DFT results

TiAgAl (P63/mmc) / DFT-LDA / calculated energy gap: 0.00 eV
cubic NiCr4InSe8 (F-43m, cubic) / PET-OMat-S (machine-learned potential) / formation energy per atom: -0.49 eV/atom
tetragonal GaCo2Ir2Mn2Si (P-4m2, tetragonal), +1.5% biaxial strain parallel to (001), zero out-of-plane strain / DFT (PBEsol) / mean NN distance: 2.525 Å / distance from manganese to the closest atom in its first coordination shell: 2.504 Å / maximum first-shell Mn–neighbour separation r_max: 2.588 Å
tetragonal In5P4Sb (I-4m2, tetragonal), -0.75% uniaxial strain parallel to [001] / PET-MAD-S 1.6 (machine-learned potential) / volume per atom: 27.3 Å3/atom